compound & case & functional & remark & result \\
\hline
amorphous SiO$_2$ with 4.1 OH per 100 Å² of surface & reaction OH* + Si(nBu)(OH)3 → C4H11O3Si* + H2O (Si(nBu)(OH)3 = butyltrihydroxysilane), 1.45 nm² periodic slab model & ωB97M-V//r2SCAN+rVV10 & r2SCAN+rVV10 missed its lab check on barriers; one patch of a glass that a learned potential made; the reference surface relaxed to a lower form; the slab has a lower form & saddle-point energy relative to the isolated reactants 0.16 eV \\
β-Si$_3$N$_4$(0001) slab carrying 6.0 OH and 6.0 NH surface groups per nm² & reaction O-[C4H12NSi]* + MoO2Cl2 → O-MoOCl2(O[C4H12NSi])* at a full inhibitor layer of bis(dimethylamino)dimethylsilane (bound by SiMe2(NMe2)2 + H* → SiC4H12N* + C2H7N; 2.0 per nm²), less one molecule per cell,, 1.50 nm² periodic slab model & optB88-vdW//r2SCAN+rVV10 & not checked against measurements; the slab has a lower form & saddle-point energy relative to the isolated reactants 1.34 eV; surface reaction barrier starting from the adsorbed state 2.32 eV; adsorbed-product state energy with respect to the isolated reactants -0.53 eV \\